Simulation summary

- C₇H₅FeNO₅ (No. 14): r2SCAN+SOC MAE density 0.33 MJ/m³, magnetocrystalline anisotropy (MCA) 0.37 meV per magnetic atom, anisotropy field Ba 3.2 T, magnetic hardness parameter √(K/(μ₀M_s²)) 2.50, upper limit of the energy product 13 kJ/m³, total spin magnetisation (μ₀M_spin) 0.26 T
- Sr₄Th₃UN₈ (No. 166): DFT-r2SCAN 6d-projected electron count per Th site in the occupied bands 1.8, centre of gravity of the occupied Th 6d states with respect to the Fermi energy -3.51 eV, 5f-projected electron count per Th site in the occupied bands 0.6, centre of gravity of the occupied Th 5f states with respect to the Fermi energy -2.78 eV, 6d-projected electron count per U site in the occupied bands 1.9, centre of gravity of the occupied U 6d states with respect to the Fermi energy -3.76 eV
- Ba₄SrBi₃O₁₂ (No. 229): DFT-r2SCAN unscreened free-electron (Drude) plasma energy 1.82 eV, lowest plasmon energy 0.83 eV, interband absorption onset energy 2.66 eV, spectral width of the transmission window above the plasmon 1.83 eV, fraction of incident sunlight absorbed by an opaque specimen 84 %, daylight transmittance of a 10 nm film 91 %
- MnSnS₄ (No. 10): r2SCAN+rVV10 electron effective mass m* 0.72 m_e
- Ac5Sn2O12 (C2/m): DFT-r2SCAN Ac 6d contribution to N(EF) in states per eV per Ac atom 0.039, Ac 5f contribution to N(EF) in states per eV per Ac atom 0.075, Sn 5s contribution to N(EF) in states per eV per Sn atom 0.001, Sn 5p contribution to N(EF) in states per eV per Sn atom 0.005, O 2p contribution to N(EF) in states per eV per O atom 0.76
- BaFeO₄ (No. 62): r2SCAN+U second-order elastic constant C44 0.3 GPa, second-order elastic constant C55 27.5 GPa, second-order elastic constant C66 18.0 GPa
- Cs(HF)(H₂PO₄) (No. 61): r2SCAN shifted to the HSE06 gap refractive index extrapolated to infinite wavelength 1.49, high-frequency dielectric constant 2.22, n at 589 nm 1.50, long-wavelength Δn 0.013, refractive-index anisotropy at 589 nm 0.013, Abbe number Vd 86
- C17H12O5 (P-1): r2SCAN+rVV10 average net Bader charge per C atom 0.29 e, average net Bader charge per H atom 0.09 e, average net Bader charge per O atom -1.19 e